Relaxed structures from a DFT study of the ligand transfer F* + SiI4 → I* + SiFI3, which hands I to a top Zn atom (originally bonded to 4 F and 1 O) on fluorinated wurtzite ZnO(10-10), with 11.9 F per nm²

They can include metastable forms and reference structures, such as a clean host or a free molecule. Learned potentials proposed many of the starting structures, and made any amorphous part.

A slab (F31IO48Zn64), relaxed in r2SCAN+rVV10 with the first 72 atoms held:
144
Lattice="12.232 0 0 -5.4269 10.9622 0 0 0 30" pbc="T T F"
F 7.604 2.604 6
F 3.189 5.344 6
F -1.225 8.085 6
F 6.592 10.825 6
F 5.708 0.108 6.566
F 1.293 2.848 6.566
F 9.11 5.589 6.566
F 4.696 8.329 6.566
Zn 0.763 1.065 7.164
Zn 8.58 3.806 7.164
Zn 4.166 6.546 7.164
Zn -0.249 9.287 7.164
Zn 6.806 1.475 7.353
Zn 2.391 4.216 7.353
Zn -2.023 6.957 7.353
Zn 5.794 9.697 7.353
O 2.419 0.333 7.753
O 10.237 3.073 7.753
O 5.822 5.814 7.753
O 1.407 8.554 7.753
F 8.484 0.379 7.923
F 4.069 3.119 7.923
F -0.345 5.86 7.923
F 7.472 8.6 7.923
O 11.643 0.29 8.563
Zn 10.093 1.431 8.645
O 7.228 3.031 8.563
Zn 5.678 4.171 8.645
O 2.813 5.771 8.563
Zn 1.264 6.912 8.645
O -1.601 8.512 8.563
Zn -3.151 9.652 8.645
Zn 3.641 1.34 8.679
Zn -0.774 4.081 8.679
Zn 7.043 6.822 8.679
Zn 2.629 9.562 8.679
F 5.519 0.695 8.988
F 1.105 3.436 8.988
F 8.922 6.176 8.988
F 4.507 8.917 8.988
Zn 12.2 0.006 10.413
Zn 7.785 2.747 10.413
Zn 3.371 5.487 10.413
Zn -1.044 8.228 10.413
O 9.46 1.704 10.505
O 5.045 4.444 10.505
O 0.63 7.185 10.505
O -3.784 9.925 10.505
O 3.331 1.725 10.573
O -1.083 4.466 10.573
O 6.734 7.206 10.573
O 2.319 9.947 10.573
Zn 6.114 0.017 10.766
Zn 1.699 2.757 10.766
Zn -2.716 5.498 10.766
Zn 5.102 8.238 10.766
Zn 9.171 0.023 11.44
Zn 10.832 2.724 11.447
Zn 4.756 2.763 11.44
Zn 0.342 5.504 11.44
Zn 6.417 5.465 11.447
Zn -4.073 8.244 11.44
Zn 2.002 8.205 11.447
Zn -2.412 10.946 11.447
O 0.27 1.677 11.48
O 6.446 1.766 11.519
O 8.087 4.417 11.48
O 2.031 4.507 11.519
O -2.384 7.247 11.519
O 3.673 7.158 11.48
O -0.742 9.898 11.48
O 5.433 9.988 11.519
O 2.481 0.288 13.346
O 8.66 0.388 13.308
O 10.313 3.034 13.347
O 4.251 3.131 13.313
Zn 8.625 4.057 13.341
O 5.879 5.78 13.336
O -0.154 5.859 13.312
Zn 4.199 6.817 13.347
O 1.466 8.516 13.342
O 7.651 8.606 13.311
Zn -0.216 9.553 13.348
Zn 0.797 1.327 13.352
Zn 6.984 1.409 13.375
Zn 2.574 4.155 13.375
Zn -1.825 6.89 13.369
Zn 5.972 9.624 13.372
Zn 7.326 6.848 14.035
Zn 3.902 1.384 14.061
Zn -0.462 4.094 14.056
Zn 2.891 9.606 14.064
O 5.544 0.347 14.208
O 1.174 3.062 14.229
O 8.965 5.818 14.185
O 4.532 8.568 14.217
O 11.671 0.326 14.32
O 7.255 3.082 14.324
O 2.851 5.821 14.335
O -1.569 8.558 14.334
Zn 10.001 1.364 14.422
Zn 5.581 4.117 14.417
Zn 1.17 6.851 14.428
Zn -3.25 9.588 14.425
F -1.055 4.797 15.822
F 6.708 7.465 15.831
F 2.261 10.257 15.841
F 3.37 1.991 15.884
Zn 1.499 2.691 16.147
Zn 9.3 5.434 16.066
Zn 4.838 8.194 16.107
Zn 0.386 10.958 16.107
Zn 0.063 0.069 16.184
Zn 7.874 2.809 16.178
Zn 3.488 5.558 16.187
Zn -0.928 8.289 16.188
O 9.395 1.64 16.253
O 5.06 4.443 16.276
O 0.615 7.152 16.277
O -3.846 9.851 16.275
F 1.856 4.512 16.84
F -2.546 7.213 16.844
O 0.122 1.768 16.948
F 6.25 1.768 16.894
F 5.256 9.966 16.885
O 8.093 4.459 17.039
O 3.634 7.201 17.071
O -0.827 9.952 17.055
Zn 7.985 8.267 17.428
Zn 9.005 0.099 17.471
Zn 4.689 2.963 17.542
Zn 0.196 5.578 17.471
Zn 10.735 2.476 17.63
Zn 6.46 5.24 17.621
Zn 1.974 7.915 17.665
Zn -2.504 10.551 17.697
F -0.933 4.238 18.26
F 6.856 6.998 18.292
F 2.496 9.696 18.275
F 9.798 1.255 18.81
F 1.043 6.67 18.825
F -3.367 9.236 18.835
F 5.638 4.029 18.862
I 2.996 1.783 19.065
